Computed values

DFT (PBEsol) gives GaB$_3$Sb$_2$P$_2$ (Cmm2, No. 35) a bulk modulus B of 107 GPa.